Calculations on BaFe2Nb2P6O24 (space group R3, No. 146) with r²SCAN+U yield a formation energy of -2.61 eV/atom.
Calculations on RhMgNa2F8 (space group Cmmm, No. 65) with r2SCAN yield a hole mass (along a) of 13 m_e, a hole mass (along b) of 15 m_e and a hole mass (along c) of 24 m_e.
Calculations on Nb2Zr (space group I4/mmm, No. 139) with r2SCAN yield a colour CIELAB (L*) of 81, a colour CIELAB (a*) of 2, a colour CIELAB (b*) of 5 and a colour CIELAB (C*) of 5.
With r2SCAN, we obtain for Ni3PtSi4 (space group P21/m) an elastic constant (C46) of -6.8 GPa.
Calculations on MgLa2Sb4 (space group P-4m2, No. 115) with r²SCAN+rVV10 yield a formation energy of -0.99 eV/atom.
Calculations on IrUCsS3 (space group Cmcm, No. 63) with HSE06 yield a calculated band gap of 0.00 eV.
With r²SCAN+rVV10, we obtain for Tl2BrF3 (space group C2/m, No. 12) a mean Bader charge (Tl) of 1.29 e, a mean Bader charge (Br) of -0.41 e and a mean Bader charge (F) of -0.73 e.
With r2SCAN, we obtain for Ru2UAc (space group R-3m, No. 166) a field gradient Vzz (Ac) of -4.54 ×10²¹ V/m², a field gradient's asymmetry (Ac) of 0.00, a field gradient Vzz (Ru) of -7.75 ×10²¹ V/m², a field gradient's asymmetry (Ru) of 0.00, a quadrupole coupling size (Ru) of 86.2 MHz and a highest NQR line (Ru) of 25.8 MHz.